Computed values

## ZnKHF2 (P4/mmm)
HSE06+D3 results
theoretical least direct gap: 5.08 eV
density: 3.85 g/cm³
energy above competing phases: 79 meV/atom

## InYRb2Cl6 (P21/c)
HSE06+D3 results
theoretical least direct gap: 4.37 eV
density: 3.06 g/cm³
energy above competing phases: 39 meV/atom

## AlNaSi3O8 (C2)
HSE06 results
theoretical least direct gap: 6.81 eV

## LiGeCl3 (R-3)
HSE06 results
theoretical least direct gap: 4.98 eV

## NaCs2SbF6 (Fm-3m)
HSE06 results
theoretical least direct gap: 5.68 eV

## Ba4Sb2O (I4mm)
HSE06 results
theoretical least direct gap: 1.17 eV

## BiInTeSe2 (R3m)
HSE06 results
theoretical least direct gap: 1.54 eV

## TiAgTlTe3 (P21/m)
HSE06 results
theoretical least direct gap: 0.67 eV